DFT results

Formula, Space group, Case, Functional, Density of electronic states g(E) within roughly 0.4 eV on either side of the Fermi level [states/eV per atom]
ZrMo3S7Te, P3m1, "neutral Mo vacancy (site 3 of 3), 36-atom cell", vdW-DF2, 0.334
CaZnGe, P31m, "Ca_Ge[0] (3-fold site), supercell size: 27 atoms", DFT (r2SCAN), 0.255